Simulation summary

1. CdHgZn2Te4 (Cm), (010) surface, 6.6 Å film: DFT-HSE06 average distance from each atom to its closest neighbor 2.665 angstrom, extent of the slab's atomic coordinates along the surface normal 4.993 angstrom, minimum interatomic distance 2.583 angstrom
2. cubic MgScGa(110) (#216), 9.0 Å slab: DFT-r2SCAN average distance from each atom to its closest neighbor 2.747 angstrom, extent of the slab's atomic coordinates along the surface normal 6.884 angstrom, minimum interatomic distance 2.720 angstrom